DFT results

compound  system  theory  remark  defect transition level above the valence band of ZnO for charge 0 → +1, without lattice relaxation after the transition [eV]  E_rel (q: 0 → +1, after the vertical transition) [eV]  1D configuration coordinate offset ΔQ, charge states +1/0 [amu^½ Å]
interstitial H near the interface of amorphous Al2O3 on ZnO(11-20)  5.5 Å into the ZnO layer from interface 1, coordination 1 O (q = +1) and 3 Zn (q = -1)  DFT-HSE06  one site in one model; one charge is only metastable; this method missed its lab check; includes rebonding  -0.08  4.34  5.9